cubic manganese iron iridium silicide MnFeIrSi (space group F-43m, No. 216) by r²SCAN → DOS(EF) 0.42 per eV per atom